Simulation summary

reaction Rh(cod)(Cp)* → Rh(cyclo[CH2CH2CHCHCH2CHCHCH])(Cp)* + H* on Rh(211) precovered with 11.2 H per nm², 1.78 nm² cell, cod: 1,5-cyclooctadiene by RPBE//rev-vdW-DF2 (remark: an adsorbate's ring lies on the surface, and has nearly left its metal; the barrier may be too high, as the path starts above the reactants' lowest state; the reactant is unbound in this method, so this means little) -> reaction barrier measured from the adsorbed reactant 1.43 eV
individual S atom on a suspended single-layer h-BN membrane with an isolated boron monovacancy, where it lands by RPBE-D3(0) on r²SCAN+rVV10 geometries -> net spin moment 1 μ_B
aqueous cleavage of the Si-Sb bond of Si(OH)3-SbH2 (a cluster model of antimony-doped silicon) by HF, 3 further explicit waters, etchant at 1 mol/L, an alternative to the lowest path found, associative path by ωB97M-V/SMD//B3LYP-D4 (remark: this method missed its lab check) -> Gibbs energy of activation at 25 °C taken as the largest increase from the reactants or any preceding minimum 54.2 kJ/mol
SiMe3Cl adsorbed on Si(111), with one F on each top Si atom, coverage 0.87 per nm², intact by r²SCAN+rVV10 (remark: an idealized termination) -> adsorption-induced deformation energy of the surface 0.01 eV, E_def(adsorbate) 0.00 eV, interaction energy of the deformed adsorbate and surface -0.28 eV, non-local van der Waals contribution to the adsorption energy -0.22 eV
ZnTe [F-43m], S on Te's site at the perfect screw dislocation, Burgers vector 1/2⟨110⟩, line along ⟨110⟩, lowest core structure found, one defect per 17.3 Å of line by DFT (r2SCAN) (remark: this method missed its lab check in Si) -> defect–dislocation binding energy for q = 0, positive for attraction 0.28 eV
cubic Nb [Im-3m], interstitial He at the 1/2⟨111⟩ edge dislocation, Burgers vector 1/2⟨111⟩, line along ⟨112⟩, glide plane (110), one defect per 8.0 Å of line by DFT (PBEsol) -> shortest bond length of He at the dislocation core 2.01 Å, Löwdin Q(He), core site 0.18 e, distance of the lowest-energy site from the dislocation core centre 1.6 Å, ΔV/V (Voronoi) of its most favorable site in the clean core 4.8 %
perovskite SrHfO3 with 1 Zn for Sr in 8 formula units, stress-free, space group Pm, pseudocubic axes a ≤ b ≤ c by r²SCAN+rVV10 (remark: not checked against measurements) -> unit cell parameter a 4.055 Å, lattice parameter b 4.061 Å, cell length c 4.062 Å, unit-cell volume per formula unit (V/Z) 66.88 Å3, average bond angle at anions shared by neighboring octahedra 154.6 deg, max. cell-angle deviation from 90° 0.9 deg
transition state for F penetration into the Si-terminated PtSi(011) surface, axes b < a < c, the most weakly bound atom of an adsorbed layer of 5.1 F atoms/nm² (4 per cell), with the others left on the surface, between its most stable site on the surface and that up to 2.37 Å deep by rev-vdW-DF2 (remark: the saddle leads to a state with a displaced host atom) -> height h of F above the top atoms of the bare surface -1.05 Å, d_min(F–Si) 1.63 Å, distance between F and its nearest F neighbour in the adsorbed layer 4.62 Å, atoms-in-molecules (AIM) charge of fluorine -0.90 e
rutile GeO2, P atom occupying an O lattice site (P_O) by r²SCAN with HSE06 band edges (remark: an unsure finite-size correction; the host's gap may be too narrow; this method missed its lab check) -> (7+/5+) defect level above the top of the valence band 0.78 eV, (7+/5+) defect level below the bottom of the conduction band 2.97 eV
bare Al(111), C atom (bonded to 3 H and Si; one of 2 alike) of intact adsorbed SiMe2(NMe2)2, coverage 0.91 per nm² by r²SCAN on r²SCAN+rVV10 geometries (remark: the hole is probably overscreened in this small cell) -> Bader charge of C with the core hole (hole charge included) -1.47 e, core-hole-induced increase in the adsorbate's Bader electron count (overestimates CT) 0.38
(101)-oriented alpha-cristobalite SiO2 with 4.9 Q3 Si-OH surface sites per nm², band of the O-H stretch of weakly hydrogen-bonded OH bonded to Si (the lower in wavenumber of 2 such; 2 modes per cell) at the reacting site before the step O-H* + SiMe3(NEt2) → O-SiMe2(NEt2)* + CH4, 1.6 nm² cell by rev-vdW-DF2 (remark: not checked against measurements) -> per-cell infrared absorption intensity for light polarized normal to the surface 33 km/mol
reaction Mo((CH3)3CN)2(N(CH3)2)2* → Mo((CH3)3CN)2(N(CH3)2)* + N(CH3)2* on Mo(110) precovered with 14.3 Zn per nm², 1.75 nm² cell by RPBE//rev-vdW-DF2 (remark: DFT didn't follow the whole path; it binds differently on the clean surface) -> ΔE_TS relative to the clean surface (gas-phase reference for both) 1.90 eV
ruthenium(0001) carrying a quarter monolayer of oxygen in hcp hollows, (2×2), band of the C-C stretch of CH bonded to two C and Pt (mixed with the bend of CH bonded to two C and Pt; C-C stretch of CH2 bonded to C and Ru; the 4th highest in wavenumber of 4 such; one mode per cell) at the reacting site after the step Pt(MeCp)Me3 → C9H15Pt* + H* (Pt(MeCp)Me3 dissociates at a C-H bond of the ring's methyl), 1.0 nm² cell by r²SCAN+rVV10 (remark: the product may have lower forms) -> average length of the stretching bonds 1.424 Å, Cartesian interatomic force constant along the bond 27.9 eV/Å², contrib. of named motion to band 29 %
amorphous mixed oxide of indium, gallium and zinc in the atomic proportions 3:1:2, O atom (bonded to 2 In and 2 Ga; 3.92 Å from the defect) at an O vacancy holding two H (charge +2; as one H on metal and a hydroxyl; the missing O was bonded to 4 In; nearest metals In at 2.1 Å, In at 2.3 Å, In at 2.3 Å, In at 2.6 Å and Ga at 3.5 Å) by DFT (r2SCAN) (remark: such values missed their lab check; a learned potential made the glass) -> C_Q (e²qQ/h) of ¹⁷O -2.36 MHz, asymmetry parameter η of the electric field gradient tensor 0.71
a C dangling bond (backed by three C) near the interface of SiO2 on diamond(111), 0.9 Å into the diamond from interface 2 by HISS (remark: one site in one model; shallow levels aren't counted) -> stable charge with the Fermi level at the VBM of diamond 1 e, stable charge with the Fermi level at the CBM of diamond -1 e
N2H4 adsorbed on the Ir(111) surface with 1.9 preadsorbed Cp ligands per nm², 1.61 nm² cell by optB88-vdW//rev-vdW-DF2 (remark: the same calculation in rev-vdW-DF2 missed its lab check on clean surfaces; the layer has a lower arrangement that the search missed; the clean surface's cell may differ in width) -> change in adsorption energy relative to the clean surface (positive = weaker binding) 0.26 eV
hexagonal Co [P63/mmc], free-standing 0.79 nm thick (0001) film, 4 atomic layers, with 9.6 O atoms/nm² adsorbed in an ordered layer on the top face, 300 K, current along [1-100] by RPBE on rescaled PBEsol geometries (remark: not checked against measurements; for the clean film: a lower magnetic state may have been missed) -> ballistic conductance ratio G/G_clean (same crystallographic direction) 0.800
amorphous gallium zinc oxide with an atomic Ga:Zn ratio of 5:1, O atom (neighbours Ga at 1.84 Å (which has 4 O), Ga at 1.86 Å (3 O), Zn at 2.00 Å (4 O); 2.42 Å from the defect) at an O vacancy holding one H (charge 0; as H on metal; the missing O was bonded to 2 Ga and 1 Zn; nearest metals Ga at 1.8 Å, Zn at 2.0 Å, Ga at 2.2 Å, Ga at 2.6 Å and Ga at 2.8 Å) by DFT (r2SCAN) (remark: not checked against measurements; a learned potential made the glass; it may ionize in a larger cell; this form is never the stable one in HSE06) -> oxygen-17 isotropic hyperfine coupling (HFC) -45.8 MHz, principal value of A(¹⁷O) with the smallest magnitude -36.2 MHz, ¹⁷O hyperfine principal value (intermediate in magnitude) -36.5 MHz, ¹⁷O hyperfine tensor eigenvalue of greatest magnitude -64.7 MHz
tetragonal HfSiO4 [I41/amd], N–Y complex (N_O–Y_Hf), charge 0, spin 1, about Cs symmetry, nucleus: O with 1 Si at 1.63 Å and 2 Hf at 2.13 to 2.29 Å, 2.59 Å from the atom with the most spin, mean of 2 alike by PBEsol on HSE06 geometries -> isotropic hyperfine parameter a for ¹⁷O -7.42 MHz, ¹⁷O anisotropic HFCC A_aniso (A∥ = A_iso + 2A_aniso) -7.53 MHz, electric quadrupole interaction constant eQV_zz/h of O-17 -2.09 MHz, atomic spin population (Voronoi partitioning) 0.089 electrons
amorphous InGaZnO4 with 6.9 OH per nm², band of the bend of OH bonded to Ga and W (mixed with the W-F stretch of F bonded to W; the lower in wavenumber of 2 such; one mode per cell) at the reacting site before the step O-H* + O-WF5* → (O)2WF4* + HF (earlier: WF6 binds at O-H and loses F as HF), 1.2 nm² cell by r²SCAN+rVV10 (remark: not checked against measurements; one small patch, and a learned potential made the glass) -> per-cell infrared absorption intensity for light polarized normal to the surface 16 km/mol
a free-standing (001) film of 6 cation layers cut from polar orthorhombic (Pca21) ZrO2, polar axis c, 1×2 cell, with 2 × (OH⁻ added on the positive face and H⁺ added on the negative face), doped with 2 Nd for Zr and 1 O vacancy per 53 Å² cell, dopants in the middle layers by r²SCAN on r²SCAN+rVV10 geometries (remark: not checked against measurements; includes a rearrangement of a face; sensitive to the arrangement of H; its sign can depend on which middle layer the dopants took) -> vacuum-level offset of the doped film minus that of the undoped film (positively polarized surface relative to negatively polarized surface) -1.43 eV
LiF(100), ligand transfer F* + SiI4 → I* + SiFI3, which hands I to a top Li atom (originally bonded to 5 F), 1.18 nm² cell by r²SCAN+rVV10 (remark: the product has a lower form) -> length of the I–Li bond formed in the reaction, in the product geometry 2.72 Å
(100) surface of TiN, initially bare, with 8.4 chlorine atoms added per square nanometer, recoil ejection of TiCl from the surface, kick along the outward normal to the group TiCl as a whole, which has 5 Ti-N bonds to the surface and whose Ti lies 2.21 Å below the highest atom, 0.71 nm² cell at 0 K by r²SCAN molecular dynamics (remark: not checked against measurements) -> estimated final outward KE of escaped TiCl following a recoil of 10.87 eV 0.55 eV, estimated final outward KE of escaped TiCl following a recoil of 11.36 eV 1.54 eV
B-Nb2O5, Sc atom occupying a Nb lattice site (Sc_Nb) by DFT (r2SCAN) -> Δr(Sc) from the lattice site, q = 0 0.13 Å